DFT results

According to optB88-vdW, a neutral vacant W site (site 2 of 2) in NbW3Se8 [#187] (supercell of 36 atoms) has a density of states within about 0.4 eV of the Fermi level of 0.473 states/eV per atom. According to PBEsol, As at the Si position in ordered TiSi0.5Ge0.5 [#12] (20% As doping) has a density of states within about 0.4 eV of the Fermi level of 0.620 states/eV per atom. At the AM05 level, FeCo6Pt7 [#123] shows a density of states within about 0.4 eV of the Fermi level of 1.185 states/eV per atom, a spin polarisation near the Fermi level of -59.92 % and a largest spin moment on one atom of 2.931 μB. According to PBE, W3GeSi5 [#42] has a density of states within about 0.4 eV of the Fermi level of 0.162 states/eV per atom.